DFT results

* BaMg<sub>2</sub>Sb<sub>2</sub>(0001) (P-3m1) on Cs<sub>2</sub>ZrCl<sub>6</sub>(111) (Fm-3m): r²SCAN+rVV10 with HSE06 band edges valence offset (film less substrate) 4.42 eV, conduction offset (film less substrate) 0.666 eV
* SiC(110) (F-43m) on Sr<sub>2</sub>GeSe<sub>4</sub>(010) (Ama2), fit 2: r²SCAN+rVV10 with HSE06 band edges valence offset (film less substrate) -0.327 eV, conduction offset (film less substrate) -0.736 eV
* BaZnF<sub>4</sub>(110) (Cmc2<sub>1</sub>) on ScAlN<sub>2</sub>(100) (Pmc2<sub>1</sub>) [wurtzite (11-20)], fit 2: r²SCAN+rVV10 with HSE06 band edges valence offset (film less substrate) -3.28 eV, conduction offset (film less substrate) -0.327 eV
* R-3m KLaS2(10-14) on F-43m GaAs(110): r²SCAN+rVV10 with HSE06 band edges valence offset (film less substrate) -1.65 eV, conduction offset (film less substrate) 0.485 eV
* AlAs(110) (F-43m) on AlGa<sub>3</sub>N<sub>4</sub>(010) (Cm) [wurtzite (11-20)]: r²SCAN+rVV10 with HSE06 band edges valence offset (film less substrate) 1.08 eV, conduction offset (film less substrate) -0.676 eV
* NaBiO<sub>3</sub>(0001) (R-3) on Al<sub>2</sub>O<sub>3</sub>(0001) (R-3c): r²SCAN+rVV10 with HSE06 band edges valence offset (film less substrate) -1.44 eV, conduction offset (film less substrate) -7.00 eV
* Na<sub>2</sub>Se(111) (Fm-3m) on GaAs(111)B (F-43m), fit 2: r²SCAN+rVV10 with HSE06 band edges valence offset (film less substrate) -1.12 eV, conduction offset (film less substrate) 0.518 eV
* P63mc ZnO(11-20) on R-3c Ga2O3(01-12): r²SCAN+rVV10 with HSE06 band edges valence offset (film less substrate) 0.545 eV, conduction offset (film less substrate) -1.57 eV